Computed values

Compound  Symmetry  Method  Cell length a [Å]
ZrNbCo4  F-43m  r²SCAN  6.859